Simulation summary

LuTeCl [Pmmn]
functional: vdW-DF3-opt2
heat of formation: -1.8 eV per atom

CsCuMgTe2 [P3m1, No. 156]
functional: r2SCAN+rVV10
heat of formation: -0.8 eV per atom

Li6CuSi2 [P3m1, No. 156]
functional: r2SCAN
heat of formation: -0.3 eV per atom

CuNi3O4 [Pm-3m, No. 221]
functional: r2SCAN
heat of formation: -1.0 eV per atom